Q: What does PET-MAD, by classical dynamics give for Cu₄Hg₂Cd₅S₉ [C2] (element: Cu, temperature: 600, vacancies: 0)?
A: The Cu diffusion activation energy Ea (defect-free crystal, universal MLIP MD) is 0.23 eV.